Computed values

LiIrAl₂ (Fm-3m, No. 225)
functional: RPBE + Boltzmann transport
remark: the same calculation in r2SCAN missed its lab check
phonon-limited resistivity at 295 K: 10.4 μΩ cm
phonon-limited resistivity at 373 K: 13.5 μΩ cm
phonon-limited resistivity at 673 K: 25.1 μΩ cm